Simulation summary

* WMo3Te8 (P-6m2): r2SCAN (remark: doubtful: it includes the strain energy of another functional's geometry) ΔEf -0.26 eV/atom
* Pb₂ZnTe₃ (No. 164): PBE ΔEf -0.29 eV/atom
* AlB₅N₃P₃ (No. 156): rev-vdW-DF2 ΔEf -0.34 eV/atom
* Er₃Ni₂₀C₆ (No. 225): PBE ΔEf -0.01 eV/atom
* La2Ir2Ga3Sb3 (Cm): vdW-DF-cx (remark: doubtful: it includes the strain energy of another functional's geometry) ΔEf -0.63 eV/atom
* Gd₂WBC (No. 136): PBE+U ΔEf -0.23 eV/atom
* MgZn₆O₇ (No. 12): LDA ΔEf -2.06 eV/atom
* InB4Ge (Pmmm): PBE ΔEf 0.55 eV/atom